{"formula": "Bi1 Sb3", "sg": "Fm-3m, no. 225", "xc": "PBEsol", "remark": "doubtful: the cell and its end members may not have kept one structure", "alloy formation energy referenced to the Im-3m phases of antimony and bismuth [meV per atom]": 5.172}